First-principles data

| Crystal | Space group | Method | Volume [Å³ per atom] |
|---|---|---|---|
| NaZnCdGaO₄ | I-4 | DFT (PBEsol) | 13.4 |